Simulation summary

Cs2LiSbI6 (space group Fm-3m) by PBEsol → mean electron mass 0.33 m_e
Pb3Si3N8 (space group R3), keeping the Ge3Si3N8 lattice by vdW-DF-cx → mean electron mass 0.19 m_e
rhombohedral Al4C3, +1.5% (0001) biaxial strain by PBEsol (remark: doubtful) → mean electron mass 0.34 m_e
La2SSe2 (space group P-6m2) by LDA → mean electron mass 0.88 m_e
Ge2Sc2Te5 (space group P-3m1) by rVV10 → mean electron mass 0.52 m_e
AlB3N3P (space group Pmm2) by PBEsol+D3 → mean electron mass 0.45 m_e
strontium zirconium oxide (SrZrO3) (space group R3m) by PBEsol → mean electron mass 0.66 m_e
ordered Ge1.5Si1.5N4 (space group R-3m) by PBEsol → mean electron mass 0.37 m_e
Sb2Mn2O7 (space group Fd-3m) by PBEsol (remark: not the ground state) → mean electron mass 1.09 m_e
ordered Cd0.5Zn0.5Te (space group P3m1), P = 6 GPa by PBEsol → mean electron mass 0.10 m_e
rock-salt SrSe (space group Fm-3m), +1% biaxial strain in the (001) plane by WC (remark: doubtful) → mean electron mass 0.38 m_e
3C-SiC, uniaxial ε_[001] = +2.4%, ε⊥ = 0 by GFN1-xTB (tight binding) → mean electron mass 0.44 m_e; vs experimental value: unstrained SiC (zincblende, F-43m): electron mass = 0.31 m_e
baddeleyite-type HfO2, +0.75% (001) biaxial strain by PBE → mean electron mass 1.29 m_e
cristobalite-type BPO4, +1.6% (001) biaxial strain by mBJ → mean electron mass 0.70 m_e
ordered Sn0.75Ge0.25O2 (space group Immm) by TPSS → mean electron mass 0.19 m_e
ordered Sn0.5Ge0.5Se, isolated sheet, +1% in-plane biaxial strain by PBE → mean electron mass 0.20 m_e